DFT results

Formula & Symmetry & System & Functional & Work function [eV] \\
\hline
Co2CrAl & Fm-3m, no. 225 & (111) surface, terminated by a half-occupied layer of Al over Co & DFT-r2SCAN & 4.5 \\
HoMnSi & Pnma, no. 62 & (100) surface, terminated by Si over Mn & DFT-r2SCAN & 4.5 \\
Zr3Ti3SiAs2 & P-62m, no. 189 & (11-20) surface, terminated by 2 Ti over SiAs2 & DFT-r2SCAN & 3.1 \\
CePtAl4Ge2 & R-3m & (10-11) surface, ending in Al over Ge & DFT-r2SCAN & 4.8 \\
Sc5Ir4Si10 & P4/mbm & (100) surface, ending in half a plane of ScSi2 over Ir & DFT-r2SCAN & 4.2 \\
CuAl & P21/m, no. 11 & (10-3) surface, terminated by CuAl over CuAl & DFT-r2SCAN & 4.6 \\
CaNiGa4 & Cmcm, no. 63 & (010) surface, terminated by Ga over Ca & DFT-r2SCAN & 3.9 \\
SrFeCoGe2 & I-4m2, no. 119 & (101) surface, terminated by Ge over Fe & DFT-r2SCAN & 4.5 \\
BaRhIn3 & Cmmm, no. 65 & (110) surface, terminated by In over Ba & DFT-r2SCAN & 3.4 \\
LaMgPd2Ge2 & P-3m1 & (0001) surface, ending in half a plane of La over Ge & DFT-r2SCAN & 2.1 \\
LiSr2Si3 & Fddd, no. 70 & (001) surface, terminated by LiSi3 over 2 Sr & DFT-r2SCAN & 4.1 \\
Ta3AlC2 & P63/mmc & (0001) surface, ending in Al over Ta & DFT-r2SCAN & 4.2 \\
Sc4NiPt2Zn & R-3m, no. 166 & (10-11) surface, terminated by a half-occupied layer of Zn over Sc & DFT-r2SCAN & 3.5 \\
Ta4FeP & P4/mcc, no. 124 & (001) surface, terminated by a half-occupied layer of FeP over 4 Ta & DFT-r2SCAN & 4.3 \\
Ag2CuGeS4 & I-4, no. 82 & (110) surface, terminated by S over AgCu & DFT-r2SCAN & 5.9 \\
La6PtSn2 & P-62m, no. 189 & (10-10) surface, terminated by a half-occupied layer of La2Pt over La & DFT-r2SCAN & 3.0 \\